When monoclinic SnCsFBr<sub>2</sub>(010) surface (P2<sub>1</sub>/m) (t<sub>film</sub> = 13.1 Å) is calculated with r2SCAN (remark: doubtful: the cells may differ in a second way, such as a distortion that only some of them made, so their differences needn't come from the stated change), the ionization potential is 5.56 eV.
When monoclinic Ti<sub>2</sub>CoSe<sub>4</sub>(110) surface (C2/m) (t<sub>film</sub> = 10.0 Å) is calculated with vdW-DF-cx, the total magnetic moment per atom is 0.10 Bohr magnetons per atom.